Calculations on Rh/Rh(111), single adatom at an A-type step with alternating Rh and Ge edge atoms with transition-state theory on r2SCAN+rVV10 with PBEsol's prefactor (remark: this method missed its lab check on barriers; the adatom is metastable, as it's lower once it enters or rearranges the surface; the slab's magnetism may be an artefact; the added element's arrangement is assumed; only a scale, as the barrier is under 3 kT) yield a rate per path of hopping on the terrace (250 °C) of 1.9e+11 s⁻¹ and a rate per path of hopping on the terrace (400 °C) of 3.1e+11 s⁻¹.